{"compound": "rhombohedral InGa₄AlP₆", "space_group": "R3", "system": "(0001) in-plane biaxial strain of -2%", "method": "GFN1-xTB (tight binding)", "atomic volume [Å3/atom]": 22.0}
{"compound": "trigonal Cr₃TaCN₃", "space_group": "P3m1", "method": "PET-OMat-S (machine-learned potential)", "B_0 [GPa]": 277}
{"compound": "B2AsSb", "space_group": "P-4m2", "method": "PBEsol", "formation energy [eV per atom]": 0.22}
{"compound": "tetragonal W₂MnB₂", "space_group": "P4/mbm", "method": "r²SCAN", "remark": "doubtful: it includes the strain energy of another functional's geometry", "formation energy [eV per atom]": -0.41}